1. yuanjiangite (AuSn), gold-site molybdenum, 1 out of 16: DFT-PBEsol substitution energy 1.76 eV
2. Cd$_5$HgTe$_6$ (space group No. 1), cadmium-site bismuth (site 4 of 5), 1 out of 10: DFT (LDA) (remark: doubtful: it includes the strain energy of another functional's geometry) substitution energy 1.97 eV
3. Ca$_2$SnO$_4$ (calcium orthostannate) (space group No. 55), calcium-site manganese, 1 out of 8: DFT-PBEsol substitution energy 4.14 eV
4. MgAu$_5$Al (space group No. 123), gold-site indium (12-fold site), 1 out of 20: DFT-PBEsol substitution energy 0.25 eV
5. Ni$_2$In$_3$ (space group No. 164), nickel-site iridium, 1 out of 12: SevenNet-0 (machine-learned potential) substitution energy -0.25 eV
6. Pd$_6$Ge$_2$As (space group No. 157), germanium-site silicon, 1 out of 12: DFT (r2SCAN) substitution energy -0.37 eV
7. BaAu$_2$GaGe (space group No. 67), gallium-site tin, 1 out of 6: DFT-PBEsol substitution energy -0.05 eV
8. ZnS (space group Cm), Se substituting for Zn (site 2 of 5), 1 in 15: DFT-PBEsol substitution energy 3.43 eV
9. CaRhGa$_3$ (space group No. 107), gallium-site lithium (8-fold site), 1 out of 15: r2SCAN+SOC (remark: doubtful: it includes the strain energy of another functional's geometry) substitution energy 0.53 eV
10. HfPt$_3$Pd$_4$ (space group No. 12), hafnium-site tantalum, 1 out of 4: hybrid DFT (HSE06) substitution energy 1.17 eV
11. Pd$_3$Cu$_4$ (space group No. 148), copper-site zinc (next to 8 Cu), 1 out of 16: PET-OMAD-S (machine-learned potential) substitution energy -0.66 eV
12. Ba4GeP (space group P4/mmm), As substituting for P, 1 in 4: DFT (LDA) (remark: doubtful: it includes the strain energy of another functional's geometry) substitution energy -0.16 eV